DFT results

| compound | symmetry | system | method | remark | result |
|---|---|---|---|---|---|
| surface reaction SiF2(CH3)2_ads → SiF2CH3_ads + CH3_ads over Ru(0001) | - | - | r²SCAN+rVV10//rev-vdW-DF2 | not checked against measurements | reaction energy (each species adsorbed separately) -1.01 eV |
| gaseous SnMeF3 | - | name: trifluoro(methyl)tin | binary-encounter-Bethe (BEB) theory on Hartree-Fock orbitals with an ωB97M-V threshold | not checked against measurements | peak total electron-impact ionization cross section 8.06 Å²; electron energy at the peak of the ionization cross section 102 eV |
| polar Pca2₁ HfO2 containing Ni on 3.12% of cation sites together with compensating O-site vacancies on 1.56% of O sites | - | zero stress, single Hf31NiO63 SQS cell, homogeneous polarization switching with polar and spacer layers interchanged | DFT (r2SCAN) | not checked against measurements | energy of the reversed state relative to the start, with the dopants left in place 20.1 meV per formula unit; spontaneous polarization (half the charge switched along c) 48.4 μC/cm² |
| the fcc Cu(111) / 3 atomic planes of Ta-terminated rock-salt TaN(111) / fcc Cu(111) junction | - | listed from the bottom up, matched at 13:9:13 surface cells, strained by up to 1.5%, each crystal's close-packed rows turned from the last one's by 14° then 14°, the two leads twinned | r²SCAN + Landauer transport | this method missed its lab check on sharp joins of pure metals; an idealized interface | specific resistance 0.995 fΩ m²; mean electron reflection probability 52.6 %; Landauer conductance per area 0.5280 ×10¹⁵ S/m² |
| aqueous cleavage of the Si-N bond of Si(NH2)2(OH)-NHSiH3 (a cluster model of silicon nitride) by water (helped by acetic acid) | - | microsolvated by 3 extra waters, 1 mol/L etchant, associative route | B3LYP-D4/C-PCM | this method missed its lab check; probably overstates the barrier, as another protonated group would leave first; ωB97M-V's Si-N barriers are far below those from measured etch rates | Gibbs energy rise at 25 °C (between the two points that set ωB97M-V's barrier) 57.0 kJ/mol |
| Si | - | interstitial As (As(i)) diffusion, path: the lowest for long-range travel, charge -1 | hybrid DFT (HSE06) | the same calculation in r2SCAN missed its lab check | migration volume (positive if pressure raises the barrier) 1.0 Å³; slope of the migration barrier with tensile biaxial strain in the (001) plane (minimum over orientations) -110 meV/%; slope of the migration barrier with tensile biaxial strain in the (001) plane (maximum over orientations) 198 meV/%; slope of the migration barrier with tensile strain under uniaxial stress along [110] (minimum over orientations) -56 meV/%; slope of the migration barrier with tensile strain under uniaxial stress along [110] (maximum over orientations) 111 meV/% |
| SiH2(NEt2)2 adsorbed on bare Ir(111) | - | adsorbed as the whole molecule, 0.63 per square nanometre | vdW-DF2 | the same calculation in r2SCAN+rVV10 missed its lab check; at best metastable, as a reacted form is lower in r2SCAN+rVV10 | adsorption energy (negative if bound) -0.94 eV |
| bare Mo(110) | - | reaction MoCl5 → MoCl4* + Cl* at a full inhibitor layer of CF3COOH (bound by CF3COOH → C2OF3* + O* + ½ H2; 3.9 per nm²), less one molecule per cell,, 1.54 nm² cell | rev-vdW-DF2//r²SCAN+rVV10 | not checked against measurements; the inhibitors move aside, over an unknown barrier | reaction energy (from the separated reactants to the adsorbed products) -1.61 eV |
| MgO | - | interstitial N (N(i)) diffusion, path: the lowest for long-range travel, charge -1 | DFT (r2SCAN) | a rival form or path lies close; not checked against measurements | migration volume (positive if pressure raises the barrier) 1.4 Å³; slope of the migration barrier with tensile biaxial strain in the (001) plane (minimum over orientations) -166 meV/%; slope of the migration barrier with tensile biaxial strain in the (001) plane (maximum over orientations) 52 meV/%; slope of the migration barrier with tensile strain under uniaxial stress along [110] (minimum over orientations) -129 meV/%; slope of the migration barrier with tensile strain under uniaxial stress along [110] (maximum over orientations) 25 meV/% |
| Si in place of Al at the 180° domain wall on (21-30) in wurtzite AlN | - | an IDB* with a kink every 2½ cells, whose step moves those kinks, at +4% biaxial strain across the polar axis, charge +1, one defect per 83 Å² of wall | LDA on r²SCAN+rVV10 geometries | not checked against measurements | barrier for the same area of wall without the defect 0.598 eV |
| AlN | - | Sr(Al), charge state -1, free-carrier scattering neglected, defect concentration 1 × 10²⁰ cm⁻³ | PBEsol (partly with r²SCAN force constants) + T-matrix and Boltzmann transport | the same calculation in r2SCAN missed its lab check on dopants that give free carriers | mean phonon-defect scattering rate from the mass change alone (2 THz) 0.86 ns⁻¹; mean phonon-defect scattering rate from the mass change alone (3 THz) 6.6 ns⁻¹; mean phonon-defect scattering rate from the mass change alone (4 THz) 43 ns⁻¹; mean phonon-defect scattering rate from the mass change alone (6 THz) 150 ns⁻¹; mean phonon-defect scattering rate from the mass change alone (8 THz) 63 ns⁻¹; mean phonon-defect scattering rate from the mass change alone (12 THz) 57 ns⁻¹ |
| clean NiSi(010) surface (indexed in Pnma with b as the shortest axis) | - | Br atom (bonded to Si of the surface) of adsorbed atomic Br, surface coverage 0.89 nm⁻² | PBEsol ΔSCF on r²SCAN+rVV10 geometries | not checked against measurements; the thin slab distorts; the surface is metastable, as it has a lower form | core-level Br 3d5/2 binding-energy shift (relative to Br bonded to H in gaseous HBr, after adding the adsorbate-free surface's work function) -3.76 eV |
| AlP | F-43m, #216 | (111) CTB, rotational twin | LDA on r²SCAN geometries | not checked against measurements | fault energy 3.8 mJ/m² |
| the gas-phase dissociative ionization e⁻ + styrene → C8H7 (SMILES [CH]=Cc1ccccc1) + H⁺ + 2 e⁻ | - | - | r²SCAN-D4//ωB97X-D3(BJ) | - | thermochemical threshold energy at 0 K 18.10 eV |
| gaseous AlH(AsH3)⁻ | - | doublet, rearranged, anion of: (arsine)hydridoaluminium | ωB97X-D3(BJ) | - | zero-point energy 0.741 eV; lowest harmonic wavenumber 152 cm-1; highest harmonic wavenumber 2207 cm-1 |
| AlZr2 | I4/mcm, #140 | - | r²SCAN + Boltzmann transport with electron-phonon scattering | this method missed its lab check on Hall coefficients for a constant mean free path | ordinary weak-field Hall coefficient at 295 K (negative if electron-like) (field along a) 1.12 ×10⁻¹⁰ m³/C; ordinary weak-field Hall coefficient at 295 K (negative if electron-like) (field along c) 3.15 ×10⁻¹⁰ m³/C; ordinary weak-field Hall coefficient at 295 K (negative if electron-like) (averaged over directions) 1.80 ×10⁻¹⁰ m³/C; phonon-limited Hall mobility at 295 K (from the means over directions) 4.2 cm²/(V s) |
| polar Pca2₁ ZrO2 containing Ba on 3.12% of cation sites together with compensating O-site vacancies on 1.56% of O sites | - | one Zr31BaO63 quasi-random supercell as a single-domain (111) film, equibiaxial strain of 0%, Voigt axes set with 1 on the long axis and 3 on the polarization vector counted from the fluorite structure | DFT (r2SCAN) | not checked against measurements | piezoelectric constant d33,f of a clamped film (along its normal) -3.17 pm/V |
| gaseous In2(OtBu)6 | - | from the crystal with space group P-1, 1 formula unit per primitive cell, an ordered model of a disordered crystal | rev-vdW-DF2 | - | dipole moment 0.00 D; lowest harmonic wavenumber 7 cm-1; mean In-O bond length 2.089 Å |
| SnIrZr | P-62m, #189 | relaxed using the r2SCAN functional | LAK | - | product ρλ of resistivity and mean free path (constant mean free path, along a) 408 ×10⁻¹⁶ Ω m²; product ρλ of resistivity and mean free path (constant mean free path, along c) 14.3 ×10⁻¹⁶ Ω m²; product ρλ of resistivity and mean free path (constant mean free path, from the conductivity's mean over directions) 40.0 ×10⁻¹⁶ Ω m² |
| a-InGaZnO4 (cooling rate 270 K/ps) | - | Ga atom (bonded to 4 O; 2.37 Å from the defect) at interstitial H (charge -1; as a hydroxyl; nearest metals Ga at 2.4 Å, In at 2.5 Å, Zn at 2.6 Å, In at 2.7 Å and Zn at 2.7 Å) | DFT (r2SCAN) | not checked against measurements; a learned potential made the glass; it may ionize in a larger cell; metals trap two of the electrons, and in HSE06 such forms are almost never as stable as charge +1; includes a lasting rearrangement of the glass; without the cell's charged background, about 0.2 eV higher per unit of positive charge; with the core hole its sign may differ | initial-state Ga 1s binding-energy shift (relative to its element's mean in the defect-free film) 0.24 eV; initial-state Ga 1s binding-energy shift (relative to the same atom without the defect) 0.43 eV |
| amorphous Ga-Zn-O with Ga:Zn = 1:2 | - | O atom (bonded to 1 Ga and 3 Zn at 1.88 to 2.06 Å), quenched, defect-free, sample ID 2 | LAK on r²SCAN geometries | such values missed their lab check; a learned potential made the glass; the sign means little, as η is near 1 | quadrupole coupling C_Q of ¹⁷O -2.36 MHz |
| gaseous TaCl4(NC4H8) | - | name: tetrachloro(pyrrolidino)tantalum | r²SCAN-D4//ωB97X-D3(BJ) | not checked against measurements; an electronic state is unsure | vertical electron affinity 1.46 eV |
| amorphous indium gallium zinc oxide with an atomic ratio of In:Ga:Zn = 1:3:2 | - | Zn atom (bonded to 4 O; 2.95 Å from the defect) at an O vacancy holding one H (charge +1; as H on metal; the missing O was bonded to 1 In, 1 Ga and 2 Zn; nearest metals Ga at 1.7 Å, Zn at 2.1 Å, Zn at 2.3 Å, In at 2.8 Å and Ga at 3.5 Å) | HSE06 on r²SCAN geometries | such values missed their lab check; a learned potential made the glass | quadrupole coupling C_Q of ⁶⁷Zn 18.3 MHz |
| two-atom system of uncharged I and Pt in free space | - | lowest-energy electronic solution found | scalar-relativistic r²SCAN | - | highest occupied orbital energy (1.5 Å apart) -5.14 eV; highest occupied orbital energy (1.6 Å apart) -5.10 eV; highest occupied orbital energy (1.8 Å apart) -5.17 eV; highest occupied orbital energy (2 Å apart) -5.35 eV; highest occupied orbital energy (2.2 Å apart) -5.55 eV |